1. a-MgSiO3, reaction Mg-O + NH3 → Mg-NH2 + H-O of one molecule with one Mg-O bond, at one 1.91 Å bond picked for a low transition state, with the attacked Mg bonded to 5 O, and the leaving O to 1 Si and 2 Mg at angles of 88° and 170° to the bond: PBE0-D3(BJ) on r2SCAN+rVV10 geometries (remark: barely checked against measurements; a learned potential made the glass; other bonds change too; probably about 0.2 eV too low, to judge by coupled cluster on molecules; the search is unsure in glasses with a metal; the attacked bond doesn't fully break) energy of the transition state with respect to the separated reactants (free molecule and glass) -0.02 eV
2. N/Mo(211) with 6.2 N atoms nm⁻² adsorbed on the originally clean surface, reaction NH3(g) → N(surface) + 3/2 H2(g), 0.97 nm² cell: RPBE//r2SCAN+rVV10 (remark: r2SCAN+rVV10 missed its lab check; r2SCAN+rVV10's magnetism here may be an artefact) integral reaction energy at this coverage, averaged from zero coverage -0.32 eV
3. Cl-dosed clean Cu(111), 9.1 Cl atoms/nm², one impact of a neutral 35 eV Ar atom, incident along the normal, aimed at a point 0.1 Å from the middle of the widest gap between the top atoms, on a line that passes 0.09 Å from Cu 0.5 Å below the top and 1.39 Å from Cu 2.5 Å below the top, slab at 0 K: PBEsol on r2SCAN geometries (remark: not checked against measurements; the adsorbed layer starts crowded, so much of this may come from its strain's release; collision chains can meet their periodic images in this cell; one trajectory, not a mean) energy of the relaxed post-impact slab and all outgoing species at rest, relative to the initial slab plus the isolated projectile 2.06 eV
4. reaction Si2H6* → SiH3SiH2* + H* on Si-terminated MnP-type RhSi(011) (axes b < a < c) precovered with 4.4 PF3 per nm², 1.58 nm² cell: RPBE//rev-vdW-DF2 (remark: an adsorbed state may be short-lived; the reactant is unbound in this method, so this means little) forward activation barrier from the adsorbed reactant 0.83 eV
5. wurtzite (B4) ZnO with a bare (10-10) surface, O atom (in C5HF6O2; bonded to C, and to Zn of the surface; one of 2 alike) of reacted hexafluoroacetylacetone (enol) (split into C5HF6O2 (on Zn) and H (on O)), coverage 0.75 per nm²: HSE06 ΔSCF on r2SCAN+rVV10 geometries (remark: not checked against measurements; other products may be lower) ΔEB(O 1s) vs. O bonded to C in gas-phase Hhfac -1.62 eV
6. amorphous phase of In-Ga-Zn-O with 1:4:1 cation stoichiometry, O atom (neighbours Ga at 1.85 Å (which has 4 O), Ga at 1.92 Å (4 O), Ga at 2.06 Å (4 O); 2.32 Å from the defect) at an O vacancy holding one H (charge +1; as H on metal; the missing O was bonded to 3 Ga and 1 Zn; nearest metals Ga at 1.8 Å, Ga at 2.0 Å, Ga at 2.4 Å, Zn at 2.6 Å and Ga at 3.6 Å): r2SCAN ΔSCF (remark: not checked against measurements; a learned potential made the glass; without the cell's charged background, about 0.2 eV higher per unit of positive charge) ΔBE(O 1s) relative to the O mean in the defect-free film 0.67 eV
7. bare (001) surface of monoclinic HfO2, surface Hf atom (bonded to 4 O, and to N of the adsorbate; 1.0 Å below the adsorbate-free surface's top heavy atom) beside reacted SiH(NMe2)3 (split into C4H13N2Si (on Hf and O) and C2H6N (on Hf)), coverage 0.95 per nm²: r2SCAN ΔSCF on r2SCAN+rVV10 geometries (remark: its lab check passed, but had no case like this; the surface is metastable, as it has a lower form; other products may be lower; less sure for a transition metal in a compound) Hf 4f7/2 BE shift from the substrate signal -0.24 eV, Hf 4f7/2 initial-state shift vs. the substrate line -0.26 eV, final-state contribution to the Hf 4f7/2 core-level shift relative to the substrate peak 0.02 eV
8. CH3CH2CH2CH2 on Al-terminated Ni2Al3(10-11): r2SCAN+rVV10//rev-vdW-DF2 (remark: the same calculation in rev-vdW-DF2 missed its lab check) E_form using CH4 gas and H2 gas as references 1.87 eV
9. adsorbate-free (0001) surface of the α polymorph of Al2O3, band of the antisymmetric Al-O stretch of O bonded to three Al and Mo (mixed with the Al-F stretch of F bonded to Al and Mo; the lower in wavenumber of 2 such; one mode per cell) at the reacting site after the step MoF6 → MoF5* + F*, 1.4 nm² cell: r2SCAN+rVV10 (remark: the product may have lower forms; less sure, as it couples to atoms that were held) contribution of the assigned motion to the band 66 %
10. tetragonal P42/nmc ZrO2 with Gd substituting 12.5% of the cation sites and charge-compensating vacancies on 3.12% of the O sites, clamped to the polar phase's (001) plane at +2% biaxial strain, in its own lowest orientation, one quasi-random Zr28Gd4O62 cell: HSE06 on r2SCAN+rVV10 geometries (remark: not checked against measurements; a more distorted form of the stress-free polar phase is lower; the tetragonal cell is distorted, and is tetragonal only on average; 4f levels left out) highest occupied level relative to that of the polar Pca2_1 film, aligned at the anions -0.03 eV, conduction-band offset relative to the polar Pca21 film (anion-aligned) 0.39 eV
11. amorphous In-Ga oxide (In:Ga = 2:1), O atom (bonded to 2 In and 1 Ga; 1.50 Å from the defect) at interstitial H (charge -1; as a hydroxyl; nearest metals Ga at 2.4 Å, In at 2.5 Å, In at 2.7 Å, In at 2.7 Å and In at 2.8 Å): DFT-r2SCAN (remark: such values missed their lab check; a learned potential made the glass; metals trap two of the electrons, and in HSE06 such forms are almost never as stable as charge +1) NQCC C_Q for ¹⁷O 3.48 MHz, asymmetry parameter of the nuclear quadrupole interaction 0.28
12. amorphous phase of In-Ga-Zn-O with 3:2:1 cation stoichiometry, H atom (neighbours In at 1.79 Å (which has 5 O), Ga at 1.91 Å (4 O); nearest O at 2.29 and 2.39 Å) at interstitial H (charge -1; as H on metal; nearest metals In at 1.8 Å, Ga at 1.9 Å, Ga at 2.3 Å, In at 2.6 Å and Ga at 3.7 Å): HSE06 on r2SCAN geometries (remark: such values missed their lab check, which had only other elements; a learned potential made the glass; usually not the lowest form at this charge; includes a lasting rearrangement of the glass) nuclear quadrupole coupling constant C_Q of ²H 0.046 MHz, asymmetry parameter of the nuclear quadrupole interaction 0.50
13. Ga7AlAs8 (F-43m, No. 216), F_i, an ordered alloy, with the pure elements as reservoirs: rev-vdW-DF2 with HSE06 band edges (remark: a lower state may be missing; not checked against measurements) E_form (EF at midgap) -2.77 eV, equilibrium charge state for a mid-gap Fermi level -1 e
14. α-quartz SiO2 (P3221), Ga on Si's site next to S on O's site, charge 0, spin 1/2, about C1 symmetry, nucleus: O with 2 Si at 1.59 to 1.62 Å, 3.02 Å from the atom with the most spin: DFT-HSE06 oxygen-17 hyperfine interaction tensor eigenvalue closest to zero 1.97 MHz, ¹⁷O principal hyperfine coupling constant (middle by magnitude) 2.04 MHz, largest-magnitude principal value of the ¹⁷O hyperfine tensor -12.1 MHz, core contribution to the ¹⁷O Fermi contact term 3.71 MHz
15. Ti5Si3 (P6_3/mcm, No. 193), Nb_Si: optB86b-vdW on r2SCAN geometries (remark: not checked against measurements) solution energy of Nb relative to bulk Nb and bulk Si 3.41 eV
16. α-GeSe (#62), substitutional Ce on the Ge site: DD-RSH-CAM (remark: this charge state isn't settled) shortest Ce–Se separation, defect charge +1 2.95 Å, off-centre displacement of the Ce atom at charge +1 0.63 Å
17. bare Ru(0001), ordered monolayer of the sulfonic acid C10H5F17O3S (R-SO3H → RSO3* + ½ H2, R = 1H,1H,2H,2H-perfluorodecyl), 2.27 molecules per nm², 1 per cell: BEEF-vdW on rev-vdW-DF2 geometries (remark: not checked against measurements) energy change per molecule on reaction of the gas with the uncoated surface (negative if energy is released) -1.96 eV, WF of the uncoated surface 5.23 eV
18. a-GaZnO (Ga:Zn = 1:5), O atom (bonded to 5 Zn; 3.15 Å from the defect) at an O vacancy with one H 2.1 Å away (charge -1; as H on metal; the missing O was bonded to 1 Ga and 2 Zn; the metals nearest to the vacant site are Ga at 1.4 Å, Zn at 1.7 Å, Zn at 1.7 Å, Zn at 2.9 Å and Ga at 3.2 Å): DFT-r2SCAN (remark: not checked against measurements; a learned potential made the glass; metals trap two of the electrons, and in HSE06 such forms are almost never as stable as charge +1; without the cell's charged background, about 0.2 eV higher per unit of positive charge; with the core hole its sign may differ) O 1s BE shift (initial state only) vs. mean O BE of the defect-free film -0.36 eV, initial-state O 1s core-level shift (CLS) from the same atom's binding energy in the pristine structure -0.04 eV
19. reaction H2* → 2 H* on Al/Co-terminated CoAl(110) precovered with 14.3 Al per nm², 0.91 nm² cell: harmonic transition-state theory on rev-vdW-DF2 (remark: this method missed its lab check on clean surfaces' barriers) lg(k_rev/s⁻¹) at 300 °C, site-normalised, unit coverages 0.0, log10 of the probability of reaction per surface impingement from the gas at 300 °C -6.9
20. Si0.5Ge0.5(001)/SiO2 interface with Si0.5Ge0.5 pseudomorphically strained to Si, Si dangling bond (backed by two Si and one Ge, a model of the Pb1 centre) near the interface, 1.0 Å into the Si0.5Ge0.5 from interface 1, total charge 0, reaction: Si-H → bare Si + H on a nearby anion: r2SCAN + transition-state theory with a kT/h prefactor (remark: one path at one site in one model; the same calculation in HSE06 missed its lab check) common logarithm of the forward rate coefficient in s⁻¹, with zero-point correction, at 125 °C -21.7, common logarithm of the forward rate coefficient in s⁻¹, with zero-point correction, at 400 °C -7.3, zero-point-corrected log10 of the reverse reaction rate in s⁻¹ at 125 °C 10.8, zero-point-corrected log10 of the reverse reaction rate in s⁻¹ at 400 °C 11.9
21. zero-bias MIM junction of FE Hf0.5Zr0.5O2(001) (Pca2_1) with Mo(110) on both sides, 8 cation planes thick, ordered alloy, bcc Mo strained to fit the film, abrupt single-domain model, polarization counted from cubic fluorite, with 1/2 O added for each outermost cation at its top interface, at the bottom electrode: PBEsol with a finer k-mesh on r2SCAN+rVV10 geometries (remark: the same calculation in r2SCAN+rVV10 missed its lab check; includes any change in the interface's bonding) change in electron Schottky barrier height on polarization reversal (P away from minus toward the electrode) 0.06 eV
22. β-Si3N4(0001) surface terminated with 6.0 NH2 and 6.0 NH per nm², band of the antisymmetric N-H stretch of weakly hydrogen-bonded NH2 bonded to Hf and Si (the lower in wavenumber of 2 such; one mode per cell) at the reacting site before the step N-HfCl(NH2)2* + NH3 → N-Hf(NH2)3* + HCl (earlier: HfCl4 binds at N-H and loses Cl as HCl, then NH3 replaces the grafted group's Cl with NH2, releasing HCl (twice)), 1.5 nm² cell: DFT-PBEsol (remark: such values missed their lab check in r2SCAN+rVV10) ω_harm 3403 cm^-1
23. monoclinic HfO2(010) between TiN(001) electrodes, N atom (bonded to 1 N at 1.40 Å and 4 Ti at 1.99 to 2.15 Å; 2.4 Å from the defect's centre; 0.4 Å into the electrode from the electrode's outer plane) at interstitial F (2.3 Å into the electrode from the electrode's outer plane) in a stack: LAK ΔSCF on r2SCAN geometries (remark: atoms' shifts narrowly missed their lab check; one small model of the interface; the stack has a lower, rebuilt form; includes a wider rearrangement of the stack; atoms move off their sites) N 1s XPS peak position in binding energy (EF = 0, calibrated to one measured peak) 397.98 eV, N 1s BE shift vs. the mean BE inside the defect-free electrode 1.01 eV
24. a-InGaO (In:Ga = 3:1), In atom (bonded to 6 O at 2.08 to 2.29 Å), defect-free, quenched sample 5: r2SCAN with semicore states (remark: such values missed their lab check, which had only other elements; a learned potential made the glass) ¹¹⁵In NMR quadrupolar coupling parameter C_Q 318 MHz